First-principles data

(10-10) D019 Mg3Sn surface, top layer MgSn, then 2 Mg by r2SCAN meta-GGA → tensile surface stress averaged over directions 1.2 N/m
(101) åkermanite-type Ba2CoGe2O7 surface, top layer O (out of GeO), then Ba, 2 O, Ge (out of GeO) and CoO by r²SCAN+U → tensile surface stress averaged over directions 0.1 N/m
Ca3Au4 in R-3, (10-11) surface, ending in half a plane of Au over Ca, Au and Au by r2SCAN meta-GGA → tensile surface stress averaged over directions 1.4 N/m
(20-1) Y3CoSi3 surface in C2/m, top layer Y, then Y and YSi by r2SCAN meta-GGA → tensile surface stress averaged over directions 1.1 N/m